Task: estimate the RPBE//rev-vdW-DF2 result for NH<sub>3</sub>* dissociation into NH<sub>2</sub>* + H* on the Rh(211) surface at an acac coverage of 1.7 nm⁻² (1.78 nm² cell, acac: acetylacetonate).
Answer: E<sub>TS</sub> − E<sub>IS</sub>, with the adsorbed reactant as initial state 1.19 eV and transition-state energy relative to the separately adsorbed products 1.24 eV

Task: estimate the RPBE//rev-vdW-DF2 result for the reaction SiH(CH3)3* → SiH(CH3)2* + CH3* on Ru(0001) precovered with 11.8 F per nm² (1.02 nm² cell) (remark: only an estimate, as no saddle converged; the reactant is unbound in this method, so this means little).
Answer: E<sub>TS</sub> − E<sub>IS</sub>, with the adsorbed reactant as initial state 2.74 eV